crystal & functional & d(ad–Ni), shortest, most stable site [Å] & Δz from the clean surface's topmost atom, at the most stable binding site [Å] & Bader charge at the lowest-energy site [e] & adatom local spin magnetic moment, magnitude, by Hirshfeld analysis at the energetically most favourable site [Bohr magnetons] \\
\hline
Hf monomer on Ni(100) & RPBE & 2.43 & 1.66 & 1.10 & 0.23 \\